Calculated properties

## HfZrO$_{4}$ (space group Pc, No. 7), defect pair of a scandium-on-hafnium substitution and a tantalum-on-hafnium substitution (Sc$_{\mathrm{Hf}}$–Ta$_{\mathrm{Hf}}$), ordered alloy, lowest-energy configuration for each charge state
DFT-HSE06 results
remark: not checked against measurements
relaxation volume (charge +1, Fermi level at the valence band top): -2.7 Å³
relaxation volume (charge +1, Fermi level at the conduction band bottom): -0.9 Å³

## alpha-GaN, defect pair of a boron-on-gallium substitution and a manganese-on-gallium substitution (B$_{\mathrm{Ga}}$–Mn$_{\mathrm{Ga}}$), lowest-energy configuration for each charge state
DD-r2SCAN results
remark: not checked against measurements
relaxation volume (charge 0): -11.6 Å³
slope of the formation energy with tensile biaxial strain in the (001) plane (charge 0): 212 meV/%
slope of the formation energy with tensile strain under uniaxial stress along [100] (charge 0, minimum over orientations): 26 meV/%
slope of the formation energy with tensile strain under uniaxial stress along [100] (charge 0, maximum over orientations): 97 meV/%